Computed values

Within PBEsol+DMFT, Heusler GaNi2Ti is found to have a computed bandgap of 0.00 eV.
Within SevenNet-l3i5 (machine-learned potential), Ag2HgSnSe4 in I-42m (remark: without LO-TO splitting) is found to have a top zone-centre optical mode of 202 cm^-1.
Within r2SCAN meta-GGA, InN2ZnZr4 in P-6m2 is found to have a room-temperature resistivity of 74.3 μΩ cm.
Within SCAN0, Se3TlY in R3m is found to have a computed bandgap of 1.69 eV.